Calculated properties

crystal; space group; case; method; remark; result
Al8Cr4Lu; I4/mmm, tetragonal; neutral point defect Cr_Al (14-fold site), 26 atoms per supercell; DFT-PBEsol; doubtful; highest spin magnetic moment among all atomic sites 0.682 μ_B
(100)-oriented PSe3Sn4 surface; I4/mmm, tetragonal; 14.5 Å thick film; DFT (r2SCAN); -; WF 4.31 eV
BaBr2F8; I-4; -; MS1; -; "calculated width of the largest electronic gap close to EF 3.974 eV; calculated energy of the lowest unoccupied state relative to the highest occupied state 3.974 eV"
In3Ni; P42/mnm, tetragonal; point defect Pb_In (6-fold site), 1-in-24 replacement; optPBE-vdW; -; density of states N(E) averaged over approximately EF ± 0.4 eV 0.500 states/eV per atom
CMgScZr2; P4/mmm, tetragonal; -; DFT (r2SCAN); -; density of states N(E) averaged over approximately EF ± 0.4 eV 0.582 states/eV per atom
two-layer pseudowollastonite (CaSiO3); C2/c; Nb substituting for Si (site 1 of 2), 1 in 6; r²SCAN0; doubtful; calculated width of the largest electronic gap close to EF 3.526 eV
Cu2SnTe3; Cm; -; DFT-PBEsol; -; density of states N(E) averaged over approximately EF ± 0.4 eV 0.242 states/eV per atom
Mn3Co; Fm-3m; -; DFT-PBEsol; doubtful; V/N 11.0 A^3/atom